DFT results

AlMn₂V (Fm-3m), substitutional Ni on the Al site (Ni_Al), 25% Ni
functional: WC
remark: doubtful
N(E) within ~0.4 eV of EF: 0.931 states/eV per atom
spin polarization near the Fermi level: -25.89 %
net spin magnetic moment per cell: 12.79 Bohr magnetons
largest on-site spin moment: 2.256 Bohr magnetons

CuBi2 (I4/mcm)
functional: SevenNet-l3i5 (machine-learned potential)
atomic volume: 24.5 Å³ per atom

gamma-CuI (F-43m), neutral Cu vacancy, 32-atom cell
functional: DFT-LDA
calculated max. energy gap near EF: 1.383 eV
calculated HOMO-LUMO gap: 0.000 eV
measured: undoped CuI (γ, F-43m): band gap = 3.1 eV (direct)

GaBNSb (R3m, rhombohedral), zinc-for-boron substitution, sublattice concentration 1/7
functional: rev-vdW-DF2
remark: doubtful
substitution energy: 0.88 eV

IrNi₃Ge₂Si₂ (I4mm), neutral Ni on the Ir site (Ni_Ir), 32-atom cell
functional: GGA-PBE
average outward breathing displacement of the defect's nearest neighbours: -0.049 Å
largest displacement magnitude among host-lattice atoms: 0.076 Å

VTl₂CS (P-6m2)
functional: PET-OMat-S (machine-learned potential)
GH: 25.07 GPa
Hill-averaged Young's modulus: 66.23 GPa
elastic constant C11: 116.3 GPa
elastic constant C12: 65.51 GPa
elastic constant C13: 19.20 GPa
elastic constant C33: 119.5 GPa

(010) VTiW₂O₈ surface (Cmmm), 3.4 Å film
functional: GGA-PBE
remark: doubtful
E_surf: 1.08 J/m²

ordered InTe₀.₅Se₀.₅ (P6₃mc), two-dimensional (2D) nanosheet, 1 layer
functional: HSE
calculated smallest direct gap: 1.922 eV

Fe₈SeSTe₆ (Amm2)
functional: DFT-LDA
magnetization M: 0.88 Bohr magnetons per atom

BiSb3Te6 (Cm), sheet, 1 layer
functional: PBE+D4
conduction band minimum below the vacuum level: 4.09 eV

Sb3GaSe4Te2, sheet
functional: HSE
remark: doubtful: this k-mesh is coarse for a metal
conduction band minimum below the vacuum level: 4.50 eV

NiCoFe (Imm2)
functional: SevenNet-l3i5 (machine-learned potential)
atomic volume: 10.9 Å³ per atom

(11-20) MoWTa surface (P3m1), 6.8 Å film
functional: rev-vdW-DF2
remark: doubtful: it includes the strain energy of another functional's geometry
E_surf: 3.38 J/m²

CaY₂Se₄ (Fd-3m)
functional: MACE-MPA-0+D3(BJ) (machine-learned potential)
atomic volume: 30.2 Å³ per atom

NbCuCs₂Se₄ (Fddd), substitutional Zn on the Cu site (Zn_Cu), 16.7% Zn
functional: GGA-PBEsol
net spin magnetic moment per cell: 1 Bohr magnetons
largest on-site spin moment: 0.272 Bohr magnetons

(11-20) AlCuNi surface (P3m1), 4.0 Å film
functional: MACE-MPA-0 (machine-learned potential)
E_surf: 1.47 J/m²